DFT results

the reaction Al(CH3CH(CH2)CH3)I* → AlI* + CH3CH(CH2)CH3* on Al-terminated θ-CuAl2(001) was studied in optB88-vdW//rev-vdW-DF2 (remark: the same calculation in rev-vdW-DF2 missed its lab check), where its activation barrier from the adsorbed reactant equals 0.60 eV. Within r2SCAN+rVV10 with PBEsol's Born charges and ε∞, oxygen-deficient La-doped rutile TiO<sub>2</sub> (2 Ti-site La and 1 O vacancy in 8 f.u.) (most stable configuration found, (101)-oriented film coherently strained on SnO<sub>2</sub>, P1 symmetry, axes of the ideal rutile cell, monodomain, 0 K, fixed strain) (remark: this method missed its lab check; the rutile cell is probably only metastable; the rutile cell is partly reconstructed; for one orientation of the dopants; undoped rutile TiO2 comes out much too soft) is found to have a lowest principal static permittivity of 14.4, a middle principal static permittivity of 24.2 and a highest principal static permittivity of 30.8. titanium interstitial in amorphous Ta<sub>75</sub>Si<sub>25</sub> (initially placed in the largest voids and relaxed, averaged over sites) was studied in RPBE on r2SCAN geometries (remark: not checked against measurements; a learned potential made the glass), where its solution energy (against bulk Ti) equals 1.01 eV. A surface O atom (bonded to H and Al, and to Al of the adsorbate; 0.2 Å below the adsorbate-free surface's top heavy atom) beside reacted AlMe3 (split into C2H6Al (on O) and CH3 (on Al)) on amorphous Al2O3 with 7.2 OH per nm² (coverage 0.90 per nm²) was studied in r2SCAN ΔSCF on r2SCAN+rVV10 geometries (remark: its lab check passed, but had no case like this; one small patch, and a learned potential made the glass; the surface is metastable, as it has a lower form; other products may be lower), where its core-level O 1s binding energy (from the vacuum level of the adsorbate-free surface, calibrated to one measured line) equals 537.93 eV, its core-level O 1s binding-energy shift (relative to the substrate's own line) equals 1.90 eV, its initial-state part of the O 1s shift (relative to the substrate's own line) equals 0.93 eV and its final-state (screening) part of the O 1s shift (relative to the substrate's own line) equals 0.97 eV. Within DD-r2SCAN, Lu on Hf's site in HfO2 (Pca21) (net spin 2 μB at charge +1 and 1 μB at charge 0) (remark: the same atoms are lower as another defect; from an extrapolated curve; such values missed their lab check) is found to have a relaxation energy (charge +1, from the geometry of charge 0) of 1.08 eV and a Huang Rhys factor (charge +1, from the geometry of charge 0) of 35. gaseous BH3(NHMe2) (name: (dimethylamine)trihydridoboron) was studied in PBE0-D3(BJ)//ωB97X-D3(BJ) (remark: not checked against measurements), where its vertical ionization energy equals 10.15 eV and its adiabatic ionization energy equals 8.68 eV. initially bare monoclinic ZrO2(-111), after adsorbing 3.0 HF per nm² (1.33 nm² cell) was studied in rev-vdW-DF2//r2SCAN+rVV10 (remark: a rebuilt layer, which a real surface needn't reach), where its shift of the vacuum level from the unmodified surface (against the potential deep in the slab) equals -0.34 eV. The ligand transfer F* + SiHCl(CH3)2 → Cl* + SiHF(CH3)2, which hands Cl to a top Zn atom (originally bonded to 4 F and 1 O) on fluorinated w-ZnO(10-10) (11.9 F/nm²) (1.34 nm² slab cell) was studied in transition-state theory on RPBE//r2SCAN+rVV10 (remark: r2SCAN+rVV10 missed its lab check on barriers; a lower path may exist; the surface is metastable, as it has a lower form), where its log10 of the rate of crossing the barrier in s⁻¹ (from the gas at 1 Torr, per free site, 150 °C) equals -13.2, its log10 of the rate of crossing the barrier in s⁻¹ (from the gas at 1 Torr, per free site, 250 °C) equals -10.5 and its log10 of the rate of crossing the barrier in s⁻¹ (from the gas at 1 Torr, per free site, 350 °C) equals -8.7. B solute occupying an interstice in the Σ9 (114)/[1-10] symmetric tilt GB of bcc W (one B atom per 0.21 nm² of GB area, tension normal to the GB at 0 K, lateral lattice parameters fixed, 34-site bicrystal, minimum width 4.5 Å, GB spacing 13 Å, strain relative to the length of the clean bicrystal) was studied in DFT-r2SCAN, where its distance between the W-W neighbours that the load stretches most (at the highest stress) equals 3.66 Å, its radius of the largest void, to the nearest nucleus (at the highest stress) equals 2.2 Å and its largest lateral slip between neighbouring atoms (at the highest stress) equals 0.1 Å. gaseous Ni(MeCp)F (name: fluoro(methylcyclopentadienyl)nickel) was studied in binary-encounter-Bethe (BEB) theory on Hartree-Fock orbitals with an ωB97M-V threshold (remark: not checked against measurements; its ionization threshold is unsure; Hartree-Fock's electronic state may differ from DFT's), where its total electron-impact ionization cross section at 10 eV equals 0.232 Å², its total electron-impact ionization cross section at 12 eV equals 0.837 Å², its total electron-impact ionization cross section at 15 eV equals 1.75 Å², its total electron-impact ionization cross section at 20 eV equals 4.55 Å², its total electron-impact ionization cross section at 30 eV equals 9.27 Å² and its total electron-impact ionization cross section at 50 eV equals 13.8 Å². Within DD-r2SCAN, the complex formed by a native oxygen interstitial and a native oxygen interstitial in IGZO (P2/m) (ordered-cation model, ground-state structure for each q) (remark: not checked against measurements) is found to have a relaxation volume (charge -2, Fermi level at the valence band top) of 14.7 Å³, a relaxation volume (charge -2, Fermi level at the conduction band bottom) of 7.4 Å³, a slope of the formation energy with tensile biaxial strain in the (001) plane (charge -2, Fermi level at the valence band top) of -337 meV/% and a slope of the formation energy with tensile strain under uniaxial stress along [100] (charge -2, Fermi level at the valence band top) of -100 meV/%. an O vacancy in amorphous In-Ga-Zn oxide (In:Ga:Zn = 3:2:1) (174-atom sample no. 4) was studied in r2SCAN + transition-state theory (remark: a learned potential made the glass; not checked against measurements; corrected for the glass's own relaxation; a lower path may be missing), where its log10 of the defect's diffusivity in cm²/s (charge +2, at 100 °C) equals -20.9, its log10 of the defect's diffusivity in cm²/s (charge +2, at 200 °C) equals -16.8, its log10 of the defect's diffusivity in cm²/s (charge +2, at 300 °C) equals -14.1 and its log10 of the defect's diffusivity in cm²/s (charge +2, at 400 °C) equals -12.3. Within transition-state theory on r2SCAN+rVV10, a single Pd adatom on two layers of pseudomorphic Pd on Ru(0001) (remark: not checked against measurements; the added element's arrangement is assumed) is found to have a rate per path of hopping in the easiest direction (25 °C) of 2.3e+10 s⁻¹ and a rate per path of hopping in the easiest direction (100 °C) of 5.5e+10 s⁻¹. Within r2SCAN with semicore states, an O atom (bonded to 3 In and 1 Zn at 1.95 to 2.30 Å) in amorphous In-Ga-Zn oxide (In:Ga:Zn = 10:1:1) (defect-free, quenched sample 1) (remark: such values missed their lab check; a learned potential made the glass) is found to have a quadrupole coupling C_Q of ¹⁷O of 2.20 MHz. Within optB88-vdW//r2SCAN+rVV10, HfCl4 adsorbed on a full inhibitor layer of trimethoxy(propyl)silane (bound by Si(nPr)(OMe)3 + H* → SiC5H13O2* + CH4O; 2.0 per nm²) on amorphous TiO<sub>2</sub> surface bearing 4.1 OH groups per nm² (in-plane cell area 1.46 nm²) (remark: not checked against measurements; it binds more strongly between the inhibitors; one patch of a glass that a learned potential made) is found to have a molecular adsorption energy (negative if bound) of -1.46 eV. H_O (one H on an O site) in amorphous In-Ga-Zn oxide with In:Ga:Zn = 1:3:2 (charge 0, H coordinated by 2 Ga (1.56 Å, 1.95 Å), nearest-neighbour O of H at 2.52 Å) was studied in DFT-r2SCAN (remark: a learned potential made the glass), where its Bader charge of H equals -0.39 e.